DFT results

In on Se's site in free-standing monolayer 2H-WSe2; rev-vdW-DF2 (remark: not checked against measurements); formation energy when neutral (from solid In and solid Se) 2.97 eV
in-layer Pd interstitial defect in free-standing ML 2H-MoS2; HSE (remark: the same atoms are lower as another defect; a hybrid suits the metal reservoir poorly; not checked against measurements); formation energy when neutral (from fcc Pd) 6.82 eV
Co_S in free-standing monolayer 2H-WS2; r²SCAN+rVV10 (remark: a lower bound, as the guest's own compounds aren't counted; not checked against measurements); formation energy when neutral (W-rich, with Co from hcp Co) 3.03 eV; formation energy when neutral (S-rich, with Co from hcp Co) 4.30 eV